Task: estimate the CHGNet 0.3.0 (machine-learned potential) result for La<sub>4</sub>AlGa<sub>3</sub> (Cm) (biaxial ε<sub>∥</sub> = +1%, (001) plane) (remark: doubtful: it relaxed to a cell whose proportions differ from the given one's by over 8%).
Answer: volume 28.5 Å³ per atom

Q: What does r2SCAN give for GeCu<sub>2</sub>O<sub>4</sub> (Fddd) (biaxial ε<sub>∥</sub> = +2%, (110) plane)?
A: The net magnetic moment is 0.00 μB per atom.

Task: estimate the HSE06 result for Ta<sub>2</sub>WVP<sub>4</sub> (P-6m2) (remark: doubtful: it includes the strain energy of another functional's geometry).
Answer: formation energy -0.88 eV per atom

Q: What does r2SCAN+rVV10 give for MgFeO2 (P4/mmm) (remark: doubtful: the run may have ended in a false, metastable or unconverged electronic or spin state)?
A: The density of states within about 0.2 eV of the Fermi level is 0.538 states/eV per atom, the mean Fermi velocity is 2.277 10⁵ m/s, the spin polarisation near the Fermi level is -100 % and the largest spin moment on one atom is 3.661 μB.

Q: What does r2SCAN give for CaAgCu (P4/nmm) (on the lattice of CaMgCu)?
A: The mean distance to the nearest neighbour is 2.840 Å and the mean distance from the Ag site to its 8 nearest neighbours is 2.850 Å.

Task: estimate the r2SCAN result for YHf<sub>2</sub>N<sub>3</sub> (I4/mmm) (remark: without LO-TO splitting).
Answer: highest zone-center phonon frequency 520 cm⁻¹

Q: What does r2SCAN give for In<sub>3</sub>SbS<sub>3</sub> (Cm)?
A: The volume is 31.1 Å³ per atom.

Task: estimate the r2SCAN result for HgTl<sub>2</sub>PbCl<sub>4</sub> (C2/m).
Answer: density 6.394 g/cm³, mean distance to the nearest neighbour 3.008 Å, lattice constant a 13.54 Å, lattice constant b 4.372 Å, lattice constant c 9.006 Å and β of the conventional cell 111.0 °

Q: What does PET-OMAD-S (machine-learned potential) give for CaAl<sub>2</sub>Cu<sub>4</sub> (I4/mmm)?
A: The volume is 14.7 Å³ per atom.

Task: estimate the TASK result for CsCd4P3 (P4/mmm).
Answer: mean electron effective mass 0.26 electron masses

Task: estimate the HSE06 result for Pb<sub>2</sub>SnSeTe<sub>2</sub> (Cm).
Answer: theoretical band gap 0.59 eV

Task: estimate the MS-PBEl result for BaBiAsB<sub>2</sub>O<sub>7</sub> (R3).
Answer: mean electron effective mass 0.74 electron masses